Crystal & Symmetry & Case & Functional & Remark & Result & observed \\
\hline
antiperovskite Sc3InN & No. 221 & - & r2SCAN+SOC & - & electronic density of states near the Fermi level (within about 0.2 eV) 0.475 states/eV per atom & - \\
Nb3Mo3NiAl & Pmm2 & - & DFT (PBEsol) & - & Debye temperature from elastic constants 425.9 K & - \\
BAl4As4Sb & No. 44 & - & r2SCAN meta-GGA & - & bulk modulus B_0 77 GPa & - \\
Al3AsSb2 & I-4m2 & +3% uniaxial strain along [001] & r2SCAN meta-GGA & - & lattice constant a 4.217 angstrom; lattice parameter c 18.56 angstrom; density 4.018 g/cc; average distance from each atom to its closest neighbor 2.594 angstrom; shortest center-to-vertex distance in the Sb coordination polyhedron 2.661 angstrom; largest Sb–ligand distance in the first coordination shell 2.661 angstrom & - \\
Sc2PN & No. 123 & at 3 GPa & DFT (PBEsol) & - & electronic density of states near the Fermi level (within about 0.2 eV) 0.080 states/eV per atom & - \\
SrPdAuSi2 & No. 119 & -2.4% uniaxial strain along [110] & HSE06 hybrid DFT & - & theoretical band gap 0.00 eV & - \\
normal spinel magnesium gallate & - & - & HSE06 hybrid DFT & - & largest normal-mode wavenumber at the simulation cell's Brillouin-zone center 709.0 cm-1 & - \\
Li2BaSrSb2 & P-3m1 & - & r2SCAN meta-GGA & without LO-TO splitting & highest optical phonon frequency at Γ 345 cm-1 & - \\
RhCu4 & No. 139 & - & PET-MAD-S 1.6 (machine-learned potential) & - & shear modulus (VRH average) 54.62 GPa; aggregate Young's modulus Y (VRH) 146.2 GPa; elastic constant C11 236.6 GPa; elastic constant C12 86.10 GPa; elastic constant C13 139.8 GPa; elastic constant C33 161.9 GPa & - \\
hafnium silicate & No. 186 & - & GAM & - & wavenumber of the lowest-lying optical phonon at the Brillouin zone centre (negative if imaginary) 21.45 cm-1 & - \\
In3Ga2AsBi4 & No. 44 & on the lattice of In3Ga2AsSb4 & r2SCAN meta-GGA & - & average distance from each atom to its closest neighbor 2.697 angstrom; Bi-site bond length averaged over the 4 nearest neighbours 2.754 angstrom & - \\
KNaTeBr6 & P312 & - & MS2 & doubtful: it includes the strain energy of another functional's geometry & enthalpy of formation -1.09 eV per atom & - \\
TaNbC2 & P-6m2 & - & DFT (PBEsol) & - & ab-plane ρ × λ 11.12 10⁻¹⁶ Ω m²; (ρλ)_c 5.803 10⁻¹⁶ Ω m² & - \\
Ba3SrTa2O9 & No. 164 & +2% biaxial strain in the (0001) plane & vdW-DF-cx & - & theoretical direct gap E_g,dir 3.261 eV & - \\
Rh2PdAuNi4Ge4 & I4mm & +1.6% biaxial strain in the (001) plane, other dimensions held & PET-OMAD-S (machine-learned potential) & - & E_strained − E_unstrained 8.038 meV per atom; average in-plane stress (tensile positive) 5.844 GPa & - \\
ZrSiC2 & No. 156 & at 5 GPa & SOGGA11 & - & wavenumber of the lowest-lying optical phonon at the Brillouin zone centre (negative if imaginary) 170.1 cm-1 & - \\
Ag3B & No. 182 & - & HSE06 hybrid DFT & - & theoretical band gap 0.00 eV & - \\
Al2PSb & No. 26 & +2.4% uniaxial strain along [001], other dimensions held & r2SCAN+D3(BJ)-ATM & without LO-TO splitting & highest optical phonon frequency at Γ 407 cm-1 & - \\
CaZn3SeTeS2 & Pmm2 & - & DFT (PBEsol) & without LO-TO splitting & highest optical phonon frequency at Γ 316 cm-1 & - \\
Ca4Ga6O13 & No. 217 & - & TM & - & theoretical band gap 3.02 eV & - \\
CaZr2Co2 & No. 139 & - & PET-OMat-S (machine-learned potential) & - & wavenumber of the lowest-lying optical phonon at the Brillouin zone centre (negative if imaginary) 118.9 cm-1 & - \\
Zn2PdNi & No. 123 & - & HISS & - & wavenumber of the lowest-lying optical phonon at the Brillouin zone centre (negative if imaginary) 122.0 cm-1 & - \\
InGa2Sb3 & No. 119 & at 1 GPa & r2SCANh & - & theoretical direct gap E_g,dir 0.665 eV & - \\
NbS2 & C2/m & - & rVV10 & - & theoretical band gap 0.00 eV & NbS2 (phase not stated): band gap 0 eV (a metal, no gap) \\
Mg2PbS3 & No. 164 & - & WC & - & hole effective mass m_h* harmonically averaged over directions 0.396 m_0 & - \\
Cd4Bi2O & I4/mmm & - & MACE-MPA-0 (machine-learned potential) & - & elastic constant C11 78.27 GPa; elastic constant C12 51.01 GPa; elastic constant C13 54.43 GPa; elastic constant C33 105.0 GPa; elastic constant C44 0.06 GPa & - \\
Ni2In3 & No. 164 & - & DFT-LDA & - & electronic density of states near the Fermi level (within about 0.2 eV) 0.339 states/eV per atom & - \\
PbSi7 & No. 35 & - & r2SCAN meta-GGA & - & density 3.587 g/cc; average distance from each atom to its closest neighbor 2.393 angstrom; lattice constant a 3.935 angstrom; b-axis length 9.579 angstrom; lattice parameter c 9.917 angstrom; Pb-site bond length averaged over the 4 nearest neighbours 2.649 angstrom & - \\
Ag4HF3 & No. 221 & - & r2SCAN meta-GGA & - & mean atomic volume 14.2 Å³ per atom & - \\
Zr2Pb2CGe3 & No. 25 & - & r2SCAN meta-GGA & - & mean atomic volume 26.3 Å³ per atom & - \\
MgSc2In & No. 12 & - & SOGGA11 & - & mean atomic volume 24.1 Å³ per atom & - \\
HfZrCrMo3 & No. 160 & - & DFT (PBEsol) & - & bulk modulus B_0 204 GPa & - \\